Simulation summary

Within optB86b-vdW on r²SCAN geometries, Re solute in tantalum nitride (TaN) (P-62m) (chemical-potential range limited by precipitation of the pure elements or by vacancies forming spontaneously, without other compounds as competing phases) (remark: the same calculation in r2SCAN missed its lab check; may not be converged with the cell's size; this route is in doubt) is found to have an equilibrium activation energy Q for diffusion via Ta vacancies in the Ta-rich limit, measured from its lowest-energy site of 6.05 eV and an equilibrium Ea for Ta-vacancy-assisted diffusion from the ground-state site, N-rich of 3.37 eV.